DFT results

## gaseous V(vinyl)4, name: tetravinylvanadium
ωB97M-V//ωB97X-D3(BJ) results
V 3d component of the MO emptied upon vertical ionization: 93 %
√⟨r²⟩ of the orbital emptied upon vertical ionization: 1.1 Å